First-principles data

Crystal; Space group; System; Method; Result
orthorhombic ZrBeSi; Pnma; -; DFT-r2SCAN; mean atomic volume 14.3 Å3/atom
monoclinic NaSmRhTaO6; P2_1/m; -; DFT-r2SCAN; mean atomic volume 11.8 Å3/atom
orthorhombic YBiAl2O6; Pmc2_1; -; DFT-r2SCAN; bulk modulus B0 200 GPa
orthorhombic ordered AuIn0.5Ga0.5Te2; I222; -; DFT-r2SCAN; formation enthalpy -0.31 eV/atom
monoclinic Zn3Be2Te5; C2; -; DFT-HSE06; formation enthalpy -0.56 eV/atom
MoFeGe; F-43m; -; rev-vdW-DF2; magnetic moment per atom 0.00 μ_B/atom
IrTe3; Pnnm; -; r2SCAN+rVV10 with the gap of HSE06, with independent particles; "extinction coefficient κ of the film at a wavelength of 365 nm 2.73; n_film(365 nm) 3.46"
tetragonal MgNiMnF6; P4_2nm; temperature: 300, mass of: Mg, mass: 57.0; Boltzmann equation in r2SCAN+U, with Mg's mass set to 57; "mean fractional linewidth ⟨Γ/ω⟩ at room temperature from the phonon BTE (r2SCAN+U, one element assigned a different mass) 1.95 %; relative coherence contribution to the lattice thermal conductivity at room temperature (BTE, r2SCAN+U, mass of one element modified) 7.19 %; τ_4ph⁻¹/τ_tot⁻¹ of heat-carrying modes (300 K, BTE, r²SCAN+U, modified mass for one element) 9.3 %; mean free path above which phonons carry half of the heat at room temperature (Boltzmann transport equation, r²SCAN+U, altered mass for one element) 19.6 nm"